Computed values

Task: estimate the r2SCAN meta-GGA result for SrTa$_{2}$S$_{4}$O$_{2}$ [C2] (remark: doubtful: the cell and its end members may not have kept one structure).
Answer: ΔE$_{mix}$ vs. P-31m SrTa$_{2}$O$_{6}$ and P-31m SrTa$_{2}$S$_{6}$ -3.453 meV atom⁻¹